{"formula": "potassium cadmium telluride (K2CdTe2)", "sg": "Ibam", "xc": "PET-MAD-S 1.6 (machine-learned potential)", "lowest zone-centre optic mode frequency (negative when imaginary) [cm-1]": 47.98}